First-principles data

1. RbLiZnO2 (I-4m2): r2SCAN+D3(BJ) atomic volume 14 A^3/atom
2. Ir3Ni5 (Cmmm), neutral V_Ir (next to 2 Ir and 10 Ni), 32 atoms per supercell: HSE12 near-Fermi-level density of states (DOS, window half-width ≈ 0.4 eV) 0.689 states/eV per atom
3. (11-20) NbMoN surface (P3m1), thickness t = 4.6 Å: DFT (PBEsol) near-Fermi-level density of states (DOS, window half-width ≈ 0.2 eV) 1.007 states/eV per atom
4. Ti4Nb2CN5 (C2/m), (100) surface, 9.1 Å film: r2SCAN meta-GGA mean nearest-neighbour (NN) spacing 2.074 angstrom, film thickness (nucleus to nucleus) 7.593 angstrom, minimum nearest-neighbour distance 1.996 angstrom
5. Y3Cu2Al (P4/mmm), neutral Cu-on-Al antisite, 24-atom cell, from the pure elements: HSE06 hybrid DFT (remark: doubtful: it includes the strain energy of another functional's geometry) formation energy E_f 0.7 eV
6. MgPd5Al4 (P4/mmm), (110) surface, 6.4 Å film: r2SCAN+D3(BJ) surface energy γ 1.7 J/m²
7. Cs2Rb2Na4Se3S (I4mm): HSE06 hybrid DFT crystal density 3.466 g/cm³, mean nearest-neighbour (NN) spacing 3.124 angstrom, length of lattice vector a 6.935 angstrom, lattice parameter c 15.89 angstrom, average bond length from S to its 4 closest atoms 2.854 angstrom, average bond length from Se to its 4 closest atoms 2.946 angstrom
8. Ga2Te5 (I4/m), Cr_Ga, 1 in every 8 substituted: PBEsol+DMFT highest long-lived on-site d-electron moment in the paramagnetic (PM) phase 3.670 μ_B, maximum instantaneous local moment of a d shell 3.844 μ_B
9. Ti5Ru4Cu (P4/m): r2SCAN meta-GGA formation enthalpy -0.7 eV/atom
10. HfMn4P2 (P42/mnm): PET-OMat-S (machine-learned potential) lowest Γ-point phonon frequency excluding acoustic modes (imaginary reported as negative) 84.23 cm^-1
11. Ta4MnSi (P4/mcc): SevenNet-l3i5 (machine-learned potential) atomic volume 16 A^3/atom
12. Ru2RhAl3 (P4/mmm): r2SCAN meta-GGA atomic volume 13 A^3/atom
13. Y4CSeS2 (P2/m), B_S (site 2 of 2), 1 in every 8 substituted: optPBE-vdW near-Fermi-level density of states (DOS, window half-width ≈ 0.4 eV) 0.275 states/eV per atom
14. (0 0 1) MgSnSi2O6 surface (C2/c), thickness t = 5.1 Å: r2SCAN meta-GGA EA 2.2 eV
15. (11-20) TaWMo2P4 surface (P3m1), thickness t = 4.8 Å: optB88-vdW near-Fermi-level density of states (DOS, window half-width ≈ 0.2 eV) 0.509 states/eV per atom
16. (0 1 0) Cs3NaTe4 surface (Immm), thickness t = 6.5 Å: r2SCAN+D3(BJ) EA 1.7 eV
17. (1 1 0) MgNiN surface (P4/mmm), thickness t = 11.0 Å: HSE06 hybrid DFT total magnetic moment per atom 0.3 μB per atom
18. LaYRuPd (F-43m): r2SCAN+rVV10 near-Fermi-level density of states (DOS, window half-width ≈ 0.4 eV) 0.507 states/eV per atom
19. Hf5In (P4/mmm), neutral V_In, 24-atom supercell, In-rich conditions: DFT (PBEsol) formation energy E_f 2.3 eV
20. hcp Al, Au_Al, 1 in every 36 substituted: r2SCAN-L (remark: doubtful: it includes the strain energy of another functional's geometry) substitutional energy -0.2 eV
21. InGa2AlSb4 (I-4), neutral V_In, 32 atoms per supercell: r2SCAN meta-GGA average outward displacement of the defect's nearest neighbors -0.269 angstrom, max. displacement of host atoms 0.283 angstrom
22. TaNbS4 (P2/m): r2SCAN+D3(BJ) atomic volume 20 A^3/atom
23. (11-20) RuB surface (P-6m2), thickness t = 8.5 Å: SevenNet-0 (machine-learned potential) surface energy γ 2.4 J/m²
24. (0 1 0) SrTeF6 surface (C2/m), thickness t = 9.5 Å: HSE06 hybrid DFT mean nearest-neighbour (NN) spacing 2.100 angstrom, film thickness (nucleus to nucleus) 9.172 angstrom, minimum nearest-neighbour distance 1.900 angstrom
25. orthorhombic BaSi2 (Pnma), Au substituting for Si (site 1 of 3), 1 in 32: SevenNet-l3i5 (machine-learned potential) substitutional energy -0.2 eV
26. stannite-type Cu2ZnSnSe4, Co_Cu, 1 in every 8 substituted: r2SCAN meta-GGA (remark: doubtful: the moment doesn't fit the electron count, so bands are partly filled on this k-mesh) net spin magnetization integrated over the cell 2.491 μ_B, max. atomic spin moment ms 2.264 μ_B
27. MgCdZn2O4 (I-4m2), (100) surface, 11.1 Å film: r2SCAN+D3(BJ) IP 4.6 eV
28. (1 1 0) BiTeS surface (C2/m), thickness t = 16.4 Å: DFT-LDA work function Φ 4.7 eV
29. Sr3CaZn2 (P4mm): r2SCAN meta-GGA length of lattice vector a 3.890 angstrom, lattice parameter c 14.09 angstrom, crystal density 3.377 g/cm³, mean nearest-neighbour (NN) spacing 3.302 angstrom, minimum nearest-neighbour distance 3.206 angstrom
30. (10-10) AgSnCl3 surface (R-3), thickness t = 4.1 Å: PET-MAD-S 1.6 (machine-learned potential) surface energy γ 0.1 J/m²
31. CuIn2Sn2 (C2/c): PET-OMAD-S (machine-learned potential) atomic volume 23 A^3/atom
32. BeTe (F-43m): r2SCAN+rVV10 calculated band gap Eg 2.3 eV [experiment: band gap 2.8 eV (indirect)]